Calculated properties

optB86b-vdW run on HfTaPd10 in C2/m, No. 12 (remark: doubtful: it includes the strain energy of another functional's geometry) finished: mixing energy relative to TaPd5 and HfPd5 in the Cmmm structure = -2.280 meV per atom